Ge wet-etch step modeled by Ge-Ge cleavage of the Ge(OH)₃-GeH₃ cluster with HF in water, 3 additional explicit H₂O, etchant at 1 mol L⁻¹, associative reaction path | r2SCAN-D4/SMD//B3LYP-D4 (remark: this method missed its lab check; in ωB97M-V/SMD it lies below a neighboring minimum, so is no barrier from that side) | Gibbs free energy of the first transition state (Ge-F bond formation and H transfer) relative to the separated reactants at 25 °C 35.8 kJ mol⁻¹ | Gibbs free energy of TS2 (Ge–Ge bond cleavage) relative to the separated reactants at 25 °C 145.8 kJ mol⁻¹ | ΔG(separated reactants → H-transfer TS3) at 25 °C 128.7 kJ mol⁻¹